Calculated properties

When BaRuI6 in P-1 is calculated with DFT-r2SCAN, the E_f is -0.84 eV per atom.

We ran r2SCAN+U+rVV10 on Co2SnO5 in P21/c (no spin) and found that its volume is 9.7 A^3/atom.

We ran DFT-r2SCAN on Co5Pd3 in P4/mmm and found that its density is 10.17 g/cm^3, its energy relative to competing phases is 64 meV per atom, its energy of cohesion is 4.44 eV per atom and its density of states at the Fermi level is 0.76 per eV per atom.

When triclinic Zr3Se5 in P-1 is calculated with r2SCAN+rVV10, the E_f is -1.58 eV per atom.

When trigonal In3C in P-3m1 is calculated with DFT-r2SCAN, the volume is 20.5 A^3/atom.

Experiment gives Nb2O5 (phase not stated) a density of 4.47 g/cm³ (theoretical (fully dense)) and a cohesive energy of 6.79 eV per atom. When orthorhombic niobia (Nb2O5) in Pmmn (ISPIN = 1) is calculated with DFT-r2SCAN, the density is 4.49 g/cm^3 and the energy of cohesion is 6.75 eV per atom.

We ran DFT-r2SCAN on Ti2Mo3Al5 in C2/m and found that its E_f is -0.34 eV per atom.

When orthorhombic Mo3PN4 in Pnma is calculated with r2SCAN+rVV10, the E_f is -0.66 eV per atom.

We ran r2SCAN+rVV10 on hexagonal Ti2Nb7WSe14S2 in P-6m2 and found that its shear modulus is 55 GPa and its modulus of elasticity is 133 GPa.

When monoclinic Ca3IrO6 in P21/c is calculated with DFT-r2SCAN, the volume is 12.8 A^3/atom.

When orthorhombic Rh5Sn3 in Pbam is calculated with DFT-r2SCAN, the volume is 16.0 A^3/atom.

When a (013) slab of orthorhombic RhPdSn in Pnma is calculated with DFT-r2SCAN, the specific surface energy is 1.36 J/m2.